Task: estimate the r2SCAN result for a neutral Sc vacancy in MgSc$_2$Pt$_2$ in P4/mbm, #127 (periodic cell with 30 atoms).
Answer: average outward relaxation of the first-neighbor shell around the defect -0.055 Å and largest displacement magnitude among host-lattice atoms 0.064 Å

Q: What does r2SCAN give for neutral antisite Ni on the Pt sublattice (site 1 of 3) in Pt$_3$PdNi$_7$ in P1, #1 (periodic cell with 33 atoms)?
A: The average outward relaxation of the first-neighbor shell around the defect is -0.046 Å and the largest displacement magnitude among host-lattice atoms is 0.082 Å.